Si-site vacancy close to the SiO2/4H-SiC interface, model 4 with SiO2 on both polar faces, in 4H-SiC, 6.4 Å from C-face SiO2/4H-SiC(000-1) interface 2, site coordinated by 4 C by HSE (remark: one site in one model; the defect moves or rebonds away from this site; this method missed its lab check) -> isotropic C-13 hyperfine coupling of the atom with the most spin (charge state +1) 125.7 MHz
carbon interstitial (C_i) in the vicinity of the Al2O3–4H-SiC(0001) interface, Al2O3/4H-SiC interface #2 (C-face, (000-1)), 4.4 Å on the amorphous Al2O3 side, neighbours 1 Al + 2 O for q = +2 and 3 Al + 1 O for q = -2 by HSE (remark: one site in one model; this method missed its lab check) -> isotropic C-13 hyperfine coupling of the atom with the most spin (charge state +1) 122.8 MHz